r2SCAN+U run on CaFeMoSb₂(PO₄)₆ in P1 (remark: the magnetic order is undecided) finished: maximum on-site magnetic moment = 4.06 μB, spontaneous magnetization = 0.00 T, lowest energy among non-FM spin configurations, referenced to FM = -1 meV per magnetic atom
r2SCAN run on Co3Rh12Ga in Im-3m finished: maximum on-site magnetic moment = 2.25 μB, spontaneous magnetization = 0.60 T, absolute value of the spin polarization at E_F = 36 %, lowest energy among non-FM spin configurations, referenced to FM = 91 meV per magnetic atom
r2SCAN run on Sr₈Ca₈Y₇BeRu₈O₄₈ in P1 (remark: the magnetic order is undecided) finished: maximum on-site magnetic moment = 1.57 μB, spontaneous magnetization = 0.00 T, lowest energy among non-FM spin configurations, referenced to FM = -23 meV per magnetic atom
r2SCAN run on LiY₅Al₃ in P6₃/mcm (remark: the magnetic order is undecided) finished: maximum on-site magnetic moment = 0.07 μB, spontaneous magnetization = 0.03 T, absolute value of the spin polarization at E_F = 48 %, lowest energy among non-FM spin configurations, referenced to FM = 1 meV per magnetic atom
r2SCAN run on Co₂₁Cu₆Al₂₅Ge₂ in Cmmm (remark: the magnetic order is undecided) finished: maximum on-site magnetic moment = 0.77 μB, spontaneous magnetization = 0.00 T, absolute value of the spin polarization at E_F = 0.00 %
r2SCAN run on Yb4ZrN4 in R-3m (remark: the magnetic order is undecided) finished: maximum on-site magnetic moment = 0.48 μB, spontaneous magnetization = 0.00 T, absolute value of the spin polarization at E_F = 0.00 %
r2SCAN run on Ca₆RuO₈ in Fm3̄m finished: maximum on-site magnetic moment = 1.18 μB, spontaneous magnetization = 0.00 T
r2SCANh run on Sr3Ca2As3 in P63/mcm (remark: the magnetic order is undecided) finished: maximum on-site magnetic moment = 0.06 μB, spontaneous magnetization = 0.05 T
r2SCAN run on Co3Ni2Pt4 in C2/m finished: maximum on-site magnetic moment = 2.14 μB, spontaneous magnetization = 0.89 T, absolute value of the spin polarization at E_F = 66 %, lowest energy among non-FM spin configurations, referenced to FM = 13 meV per magnetic atom
r2SCAN run on Gd₂Hf₃ in Cmcm finished: maximum on-site magnetic moment = 7.35 μB, spontaneous magnetization = 1.31 T, absolute value of the spin polarization at E_F = 13 %, lowest energy among non-FM spin configurations, referenced to FM = 4 meV per magnetic atom
r2SCAN run on LaCeN2 in R-3m (remark: the magnetic order is undecided) finished: maximum on-site magnetic moment = 0.47 μB, spontaneous magnetization = 0.00 T, absolute value of the spin polarization at E_F = 0.00 %, lowest energy among non-FM spin configurations, referenced to FM = -2 meV per magnetic atom
r2SCAN+U run on GdAg7Mn7InF48 in P1 (remark: the magnetic order is undecided) finished: maximum on-site magnetic moment = 6.79 μB, spontaneous magnetization = 0.29 T, lowest energy among non-FM spin configurations, referenced to FM = -13.6 meV per magnetic atom
r2SCAN+rVV10 run on Mg₄MnO₅ in I4/m finished: maximum on-site magnetic moment = 4.10 μB, spontaneous magnetization = 0.00 T, lowest energy among non-FM spin configurations, referenced to FM = -38 meV per magnetic atom
r2SCAN+U run on CuZnF₅ in P2₁/c finished: maximum on-site magnetic moment = 1.21 μB, spontaneous magnetization = 0.00 T, lowest energy among non-FM spin configurations, referenced to FM = -57 meV per magnetic atom
r2SCAN run on Ce₂Hf₅N₉ in C2/m (remark: the magnetic order is undecided) finished: maximum on-site magnetic moment = 0.19 μB, spontaneous magnetization = 0.00 T, absolute value of the spin polarization at E_F = 0.00 %, lowest energy among non-FM spin configurations, referenced to FM = -1 meV per magnetic atom
r2SCAN run on Fe₃Co₂B₃ in I4̄2m finished: maximum on-site magnetic moment = 2.40 μB, spontaneous magnetization = 1.55 T, absolute value of the spin polarization at E_F = 43 %, lowest energy among non-FM spin configurations, referenced to FM = 19 meV per magnetic atom
r2SCAN+U run on Mg₃MnO₄ in Pm3̄m finished: maximum on-site magnetic moment = 4.15 μB, spontaneous magnetization = 0.00 T, lowest energy among non-FM spin configurations, referenced to FM = -79 meV per magnetic atom
r2SCAN run on NiPt₅GaAl in P4/mmm finished: maximum on-site magnetic moment = 0.81 μB, spontaneous magnetization = 0.00 T, absolute value of the spin polarization at E_F = 0.00 %, lowest energy among non-FM spin configurations, referenced to FM = -10 meV per magnetic atom
r2SCAN run on LiGd₂SiB₃O₁₀ in P1̄ finished: maximum on-site magnetic moment = 6.88 μB, spontaneous magnetization = 0.00 T, lowest energy among non-FM spin configurations, referenced to FM = -1 meV per magnetic atom
r2SCAN+U run on Ag₃NiF₆ in P2₁/c finished: maximum on-site magnetic moment = 1.68 μB, spontaneous magnetization = 0.09 T, lowest energy among non-FM spin configurations, referenced to FM = 2 meV per magnetic atom
r2SCAN run on Y₁₇MnGa₅HfO₃₆ in Cm (remark: the magnetic order is undecided) finished: maximum on-site magnetic moment = 3.77 μB, spontaneous magnetization = 0.07 T, lowest energy among non-FM spin configurations, referenced to FM = 0.0 meV per magnetic atom
r2SCAN run on Zn₃₀SiTe₂₉ in P1 (remark: the magnetic order is undecided) finished: maximum on-site magnetic moment = 0.19 μB, absolute value of the spin polarization at E_F = 23 %
r2SCAN run on MnB₃ in C2/m finished: maximum on-site magnetic moment = 2.78 μB, spontaneous magnetization = 0.00 T, absolute value of the spin polarization at E_F = 0.00 %, lowest energy among non-FM spin configurations, referenced to FM = -110.7 meV per magnetic atom
r2SCAN run on KSr₁₅Ir₈Ta₈O₄₈ in R3 (remark: the magnetic order is undecided) finished: maximum on-site magnetic moment = 0.36 μB, spontaneous magnetization = 0.01 T, lowest energy among non-FM spin configurations, referenced to FM = 0.0 meV per magnetic atom
r2SCAN run on YbNi2 in Fd-3m finished: maximum on-site magnetic moment = 0.21 μB, spontaneous magnetization = 0.00 T, absolute value of the spin polarization at E_F = 0.00 %
PBEsol run on LiTi₂Ir in P4/nmm (remark: the magnetic order is undecided) finished: maximum on-site magnetic moment = 0.44 μB, spontaneous magnetization = 0.11 T, absolute value of the spin polarization at E_F = 25 %, lowest energy among non-FM spin configurations, referenced to FM = 0.0 meV per magnetic atom
r2SCAN+U run on CrTiTaO6 in Pc (remark: the magnetic order is undecided) finished: maximum on-site magnetic moment = 2.43 μB, spontaneous magnetization = 0.37 T, lowest energy among non-FM spin configurations, referenced to FM = -1 meV per magnetic atom
r2SCAN run on CrTi₃O₈ in Pmmm (remark: the magnetic order is undecided) finished: maximum on-site magnetic moment = 1.84 μB, spontaneous magnetization = 0.19 T, absolute value of the spin polarization at E_F = 100 %, lowest energy among non-FM spin configurations, referenced to FM = -1 meV per magnetic atom
SCAN run on Ir₃O in P3̄ (remark: the magnetic order is undecided) finished: maximum on-site magnetic moment = 0.10 μB, spontaneous magnetization = 0.09 T, absolute value of the spin polarization at E_F = 16 %, lowest energy among non-FM spin configurations, referenced to FM = 3 meV per magnetic atom
r2SCAN+U run on K₂Ni₂Si₂O₇ in P3̄1m finished: maximum on-site magnetic moment = 1.73 μB, spontaneous magnetization = 0.00 T, lowest energy among non-FM spin configurations, referenced to FM = -3 meV per magnetic atom
LDA run on CeNiGe₃ in I4mm finished: maximum on-site magnetic moment = 0.56 μB, spontaneous magnetization = 0.08 T, absolute value of the spin polarization at E_F = 80 %, lowest energy among non-FM spin configurations, referenced to FM = 5 meV per magnetic atom
r2SCAN run on Co₃Ga₄ in Cmmm finished: maximum on-site magnetic moment = 0.70 μB, spontaneous magnetization = 0.02 T, absolute value of the spin polarization at E_F = 1 %